With r2SCAN, we obtain for monoclinic In4GaAs2Sb3 (Cm, no. 8) a shortest distance between two atoms of 2.484 Å.

With SevenNet-0 (machine-learned potential), we obtain for the neutral Li_i defect in rhombohedral Si2CGe (R3m, no. 160) (32 atoms per supercell, pure elements as reference) (remark: doubtful: it relaxed to a cell whose proportions differ from the given one's by over 8%) a formation energy of -0.51 eV.

Calculations on monoclinic TiIrO4 (P2_1/c, no. 14) with SevenNet-l3i5 (machine-learned potential) yield a lowest optical phonon at the zone centre (negative if imaginary) of 35.12 cm⁻¹.

Calculations on a film, in (010) orientation, of Fe3Co (slab thickness ca. 8 Å, Miller indices {110} in the underlying cubic lattice, Pd substitution at the outermost Co positions) with LDA yield a work function of 4.98 eV.